DFT results

When Cu1 Ru4 Ta3 [Pmmm, orthorhombic] is calculated with DFT (r2SCAN), the d$_{NN}$(Ta–Ru) is 2.55 Å and the d$_{NN}$(Ru–Cu) is 2.69 Å.
When B1 Ca1 Ir1 [P$\bar{6}$m2, hexagonal] is calculated with DFT (r2SCAN), the d$_{NN}$(Ir–B) is 2.07 Å and the d$_{NN}$(Ca–Ir) is 3.07 Å.